According to PBEsol, Cu2MgCl4 (space group Ama2) has an energy of formation of -1.00 eV per atom.
According to r2SCAN+D3(BJ), triclinic C$_{15}$H$_{10}$Te$_{2}$ (space group P$\bar{1}$) has an energy of formation of 0.10 eV per atom.
According to r2SCAN+D3(BJ), monoclinic SnTaHfSe$_{6}$ (space group Cm) has an energy of formation of -0.94 eV per atom.
At the r2SCAN level, cubic AlLaSe$_{3}$ (space group Pm$\bar{3}$m) shows an energy of formation of -1.34 eV per atom.